Calculated properties

formula	system	functional	remark	oxygen K-edge photoabsorption cross section at peak 1 of 2 [Mb]	O K-edge absorption cross section at the 2nd of 2 peaks [Mb]
InGaZnO$_4$ in a low-density amorphous state at 4.75 g/cm³	O atom (neighbours Ga at 1.84 Å (which has 4 O), Ga at 1.96 Å (4 O), In at 2.08 Å (4 O)), defect-free, quenched sample 6, 1 eV broadening, energy scale calibrated to ZnO's measured peak	LAK with a full core hole on r²SCAN geometries	not checked against measurements; a learned potential made the glass	1.05	0.88
amorphous In-Ga oxide (In:Ga = 1:2)	O atom (neighbours Ga at 1.84 Å (which has 4 O), Ga at 2.17 Å (5 O), In at 2.19 Å (7 O), In at 2.34 Å (5 O)), defect-free, quenched sample 4, rearranged to a lower form, 1 eV broadening, energy scale calibrated to ZnO's measured peak	r²SCAN with half a core hole	not checked against measurements; a learned potential made the glass	1.03	0.98